First-principles data

Task: estimate the AM05 result for the CoNiSi2(001) surface (P21) (8.8 Å slab) (remark: doubtful: it includes the strain energy of another functional's geometry).
Answer: surface energy 1.7 J/m²